## AlGa3AsSb3 (No. 156), -3% strain along [11-20], no Poisson relaxation
DFT (r2SCAN) results
average nearest-neighbour interatomic distance: 2.555 angstrom
distance from arsenic to the closest atom in its first coordination shell: 2.460 angstrom
maximum first-shell As–neighbour separation r_max: 2.553 angstrom

## Sr2NCl (No. 166), in the unit cell of Ba2NCl
DFT (r2SCAN) results
average nearest-neighbour interatomic distance: 2.904 angstrom
Sr-site bond length averaged over the 3 nearest neighbours: 2.739 angstrom

## MoTa2CO2 (No. 6), in the unit cell of Ta2MoCN2
DFT (r2SCAN) results
average nearest-neighbour interatomic distance: 2.024 angstrom
O-site bond length averaged over the 5 nearest neighbours: 2.187 angstrom

## CuBiW2O8 (P1), +1% biaxial strain in the (001) plane, other dimensions held
DFT (PBEsol) results
average nearest-neighbour interatomic distance: 1.878 angstrom
distance from copper to the closest atom in its first coordination shell: 1.842 angstrom
maximum first-shell Cu–neighbour separation r_max: 1.842 angstrom

## Ga2Se3 (gallium selenide) (No. 62), in the unit cell of Sb2Se3
r²SCAN+rVV10 results
average nearest-neighbour interatomic distance: 2.372 angstrom
avg. 1NN shell distance (Ga site): 2.522 angstrom

## Ti-Ga-Al compound TiGaAl (No. 187), in the unit cell of ScGaAl
DFT (r2SCAN) results
average nearest-neighbour interatomic distance: 2.673 angstrom
Ti-site bond length averaged over the 14 nearest neighbours: 3.024 angstrom

## InS (R3m), -3.6% biaxial strain in the (0001) plane, other dimensions held
r²SCAN+D3(BJ) results
average nearest-neighbour interatomic distance: 2.485 angstrom
distance from sulfur to the closest atom in its first coordination shell: 2.485 angstrom
maximum first-shell S–neighbour separation r_max: 2.486 angstrom

## Mg3Zn2S3Se2 (R3m), -2.25% uniaxial strain along [1-100], other dimensions held
DFT (PBEsol) results
average nearest-neighbour interatomic distance: 2.376 angstrom
distance from magnesium to the closest atom in its first coordination shell: 2.414 angstrom
maximum first-shell Mg–neighbour separation r_max: 2.563 angstrom

## BaGeAs2O8 (No. 12), -1% equibiaxial strain in (001)
hybrid DFT (HSE06) results
remark: doubtful: two programs disagree under PBEsol
average nearest-neighbour interatomic distance: 1.777 angstrom
distance from arsenic to the closest atom in its first coordination shell: 1.655 angstrom
maximum first-shell As–neighbour separation r_max: 1.699 angstrom

## Zn2GeO4 (No. 74), in the unit cell of Zn2ZrO4
hybrid DFT (HSE06) results
average nearest-neighbour interatomic distance: 1.987 angstrom
Ge-site bond length averaged over the 6 nearest neighbours: 1.990 angstrom

## W-Ta compound W2Ta (No. 63), in the unit cell of W2Mo
DFT (r2SCAN) results
average nearest-neighbour interatomic distance: 2.698 angstrom
Ta-site bond length averaged over the 8 nearest neighbours: 2.754 angstrom

## Ba-Li compound BaLi3 (No. 47), in the unit cell of BaMg3
DFT (PBEsol) results
average nearest-neighbour interatomic distance: 3.202 angstrom
avg. 1NN shell distance (Li site): 3.388 angstrom

## Mn-Pb compound MnPb2 (No. 140), in the unit cell of MnSn2
DFT (r2SCAN) results
average nearest-neighbour interatomic distance: 2.866 angstrom
Pb-site bond length averaged over the 15 nearest neighbours: 3.330 angstrom

## RbNiAsF6 (P3), on the lattice of RbNiSbF6
hybrid DFT (HSE06) results
average nearest-neighbour interatomic distance: 1.984 angstrom
As-site bond length averaged over the 6 nearest neighbours: 2.083 angstrom

## ZrVNi2Ge4 (zirconium vanadium nickel germanide) (No. 99), in the unit cell of ZrTiNi2Ge4
DFT (r2SCAN) results
average nearest-neighbour interatomic distance: 2.534 angstrom
V-site bond length averaged over the 12 nearest neighbours: 2.771 angstrom

## CaScCu2Si2 (calcium scandium copper silicide) (No. 164), in the unit cell of CaScCu2Ga2
DFT (r2SCAN) results
average nearest-neighbour interatomic distance: 2.660 angstrom
Si-site bond length averaged over the 10 nearest neighbours: 2.837 angstrom

## Li2GeMoN4 (I-4), +2% biaxial strain in the (001) plane, other dimensions held
hybrid DFT (HSE06) results
average nearest-neighbour interatomic distance: 1.930 angstrom
distance from germanium to the closest atom in its first coordination shell: 1.856 angstrom
maximum first-shell Ge–neighbour separation r_max: 1.856 angstrom

## Cs2SnHgBr6 (cesium tin mercury bromide) (No. 148), +3.6% equibiaxial strain in (0001), other strain components zero
hybrid DFT (HSE06) results
average nearest-neighbour interatomic distance: 3.125 angstrom
distance from cesium to the closest atom in its first coordination shell: 4.031 angstrom
maximum first-shell Cs–neighbour separation r_max: 4.378 angstrom

## Ga3BP3Sb (No. 38), in the unit cell of Al3BP3Sb
DFT (r2SCAN) results
average nearest-neighbour interatomic distance: 2.219 angstrom
Ga-site bond length averaged over the 4 nearest neighbours: 2.413 angstrom

## Al2In3P2As3 (No. 160), in the unit cell of In3Ga2P2As3
DFT (r2SCAN) results
average nearest-neighbour interatomic distance: 2.489 angstrom
Al-site bond length averaged over the 4 nearest neighbours: 2.470 angstrom

## Zn4BeSSe4 (No. 160), in the unit cell of BeCd4SSe4
DFT (r2SCAN) results
average nearest-neighbour interatomic distance: 2.511 angstrom
Zn-site bond length averaged over the 4 nearest neighbours: 2.578 angstrom

## Heusler Fe2MnSi, strained +3.6% in shear between [110] and [001]
DFT (r2SCAN) results
average nearest-neighbour interatomic distance: 2.358 angstrom
distance from manganese to the closest atom in its first coordination shell: 2.368 angstrom
maximum first-shell Mn–neighbour separation r_max: 2.436 angstrom

## Pt-Cu-Al compound Pt2CuAl (No. 127), in the unit cell of Pt2PdAl
DFT (r2SCAN) results
average nearest-neighbour interatomic distance: 2.682 angstrom
Cu-site bond length averaged over the 12 nearest neighbours: 2.759 angstrom

## TiAuCl6 (titanium gold chloride) (No. 2), in the unit cell of ZrAuCl6
r²SCAN+D3(BJ) results
average nearest-neighbour interatomic distance: 2.364 angstrom
Ti-site bond length averaged over the 6 nearest neighbours: 2.370 angstrom